Computed values

compound, space group, case, theory, vacuum work function [eV]
cubic AlRhFeTi, #216, "(110) surface, outermost layer AlRhFeTi, subsurface AlRhFeTi", r²SCAN, 4.5